Simulation summary

Q: What does rev-vdW-DF2 give for ordered GaSe0.5S0.5 in No. 187 (-1.2% biaxial strain parallel to (0001))?
A: The mean electron mass is 0.17 electron masses.